Calculated properties

[transition-state theory on HSE06-D3(BJ)//r2SCAN+rVV10] amorphous SiO2 with 4.1 OH per nm², WCl5 adsorbed on a full inhibitor layer of (dimethylamino)trimethylsilane (bound by SiMe3(NMe2) + H* → SiC3H9* + C2H7N; 2.8 per nm²), less one molecule per cell,, 1.45 nm² cell, gas at 10 Pa (remark: not checked against measurements; one patch of a glass that a learned potential made; the slab has a lower form; with estimated vibrations): log10 of the equilibrium fractional coverage by the intact molecule at 400 °C, ignoring reactions = -6.5
[transition-state theory on optB88-vdW//r2SCAN+rVV10] bare Co(0001), tetrakis(dimethylamido)hafnium adsorbed on a full inhibitor layer of acetic acid (bound by AcOH → C2H3O2* + ½ H2; 6.8 per nm²), 1.47 nm² cell, gas at 10 Pa (remark: not checked against measurements; with estimated vibrations): log10 of the equilibrium fractional coverage by the intact molecule at 250 °C, ignoring reactions = -8.2
[transition-state theory on rev-vdW-DF2//r2SCAN+rVV10] clean Mo(110), bis(tert-butylimido)bis(dimethylamido)molybdenum adsorbed on a full inhibitor layer of butanethiol (bound by BuSH → C4H9S* + ½ H2; 5.9 per nm²), less one molecule per cell,, cell footprint 1.54 nm², gas pressure set to 10 Pa (remark: not checked against measurements; its electronic state is in doubt; with estimated vibrations): log10 of the equilibrium fractional coverage by the intact molecule at 250 °C, ignoring reactions = -10.2
[transition-state theory on rev-vdW-DF2//r2SCAN+rVV10] amorphous Ta2O5 surface bearing 4.7 OH groups per nm², HfCl4 adsorbed on a full inhibitor layer of aniline (bound by aniline + OH* → C6H6N* + H2O; 3.9 per nm²), less one molecule per cell,, cell footprint 1.27 nm², gas pressure set to 10 Pa (remark: not checked against measurements; one patch of a glass that a learned potential made; the slab has a lower form; with estimated vibrations): log10 of the equilibrium fractional coverage by the intact molecule at 250 °C, ignoring reactions = -5.4
[transition-state theory on optB88-vdW//r2SCAN+rVV10] clean W(110), MoOCl4 adsorbed on a full inhibitor layer of acetylacetone (enol) (bound by Hacac → C5H7O2* + ½ H2; 2.7 per nm²), cell footprint 1.48 nm², gas pressure set to 10 Pa (remark: not checked against measurements; each molecule is taken to wait as the bound ion; the adsorbed precursor is ionized, so this holds only at about one per cell; with estimated vibrations): log10 of the equilibrium fractional coverage by the intact molecule at 400 °C, ignoring reactions = -1.0
[transition-state theory on r2SCAN+rVV10] a-Si3N4 with 4.3 NH2 and 4.3 NH groups per nm² after chemisorption of Mo(cht)(CO)3 as Mo(cht)(CO)2* with loss of CO, H2 adsorbed, cell footprint 1.16 nm², gas pressure set to 10 Pa (remark: not checked against measurements; one patch of a glass that a learned potential made; the slab has a lower form): log10 of the equilibrium fractional coverage by the intact molecule at 250 °C, ignoring reactions = -8.0
[transition-state theory on r2SCAN+rVV10] amorphous HfO2 surface bearing 6.7 OH groups per nm², MoCl5 adsorbed on a full inhibitor layer of acetylacetone (enol) (bound by Hacac + OH* → C5H7O2* + H2O; 3.3 per nm²), less one molecule per cell,, cell footprint 1.19 nm², gas pressure set to 10 Pa (remark: not checked against measurements; one patch of a glass that a learned potential made; with estimated vibrations): log10 of the equilibrium fractional coverage by the intact molecule at 400 °C, ignoring reactions = -7.4
[transition-state theory on r2SCAN+rVV10] TiN(111) ending in a complete oxygen layer at the would-be nitrogen sites, with every third O atom bonded to H, tetrakis(dimethylamido)hafnium adsorbed, cell footprint 0.93 nm², gas pressure set to 10 Pa (remark: not checked against measurements; a lower, reacted state exists): log10 of the equilibrium fractional coverage by the intact molecule at 250 °C, ignoring reactions = -8.8
[transition-state theory on r2SCAN+rVV10] amorphous MoO3 with 4.1 OH per nm² (a model of molybdenum's native oxide), HfCl4 adsorbed on a full inhibitor layer of aniline (bound by aniline + OH* → C6H6N* + H2O; 2.7 per nm²), 1.46 nm² cell, gas at 10 Pa (remark: not checked against measurements; one patch of a glass that a learned potential made; with estimated vibrations): log10 of the equilibrium fractional coverage by the intact molecule at 250 °C, ignoring reactions = -2.2
[transition-state theory on optB88-vdW//r2SCAN+rVV10] hydroxylated monoclinic ZrO2(-111), with 4.5 bridging OH per nm², HfCl4 adsorbed on a full inhibitor layer of trimethoxy(propyl)silane (bound by Si(nPr)(OMe)3 + H* → SiC5H13O2* + CH4O; 2.3 per nm²), less one molecule per cell,, 1.33 nm² cell, gas at 10 Pa (remark: not checked against measurements; with estimated vibrations): log10 of the equilibrium fractional coverage by the intact molecule at 250 °C, ignoring reactions = 0.0
[transition-state theory on optB88-vdW//r2SCAN+rVV10] amorphous TiO2 surface bearing 4.1 OH groups per nm², MoO2Cl2 adsorbed on a full inhibitor layer of aniline (bound by aniline + OH* → C6H6N* + H2O; 2.7 per nm²), cell footprint 1.46 nm², gas pressure set to 10 Pa (remark: not checked against measurements; one patch of a glass that a learned potential made; with estimated vibrations): log10 of the equilibrium fractional coverage by the intact molecule at 400 °C, ignoring reactions = -2.4
[transition-state theory on r2SCAN+rVV10] amorphous Al2O3 surface bearing 7.2 OH groups per nm², Mo(C6H6)2 adsorbed on a full inhibitor layer of bis(dimethylamino)dimethylsilane (bound by SiMe2(NMe2)2 + H* → SiC4H12N* + C2H7N; 1.8 per nm²), less one molecule per cell,, cell footprint 1.11 nm², gas pressure set to 10 Pa (remark: not checked against measurements; a structure isn't fully relaxed; one patch of a glass that a learned potential made; the slab has a lower form; with estimated vibrations): log10 of the equilibrium fractional coverage by the intact molecule at 250 °C, ignoring reactions = -3.3